Calculated properties

[HSE06] Cs2TeCl2Br4 [I4/mmm]: theoretical band-gap energy = 2.92 eV
[HSE06] AcLi2NaP2 [P-3m1, trigonal], under uniaxial strain of +0.8% in the [0001] direction: lattice parameter a = 4.384 Å, cell length c = 7.282 Å, crystal density = 4.464 g cm⁻³, mean NN distance = 2.733 Å, distance from phosphorus to the closest atom in its first coordination shell = 2.625 Å, maximum distance from P to its first-shell neighbors = 3.157 Å
[HSE06] CoPtBa2Sb2 [P-6m2, hexagonal] (remark: doubtful; without LO-TO splitting): ω_max(Γ) = 196 cm⁻¹
[HSE12s] Co2Ir2Mo3Ta [Fmm2, orthorhombic]: volume per atom = 13.9 Å³/atom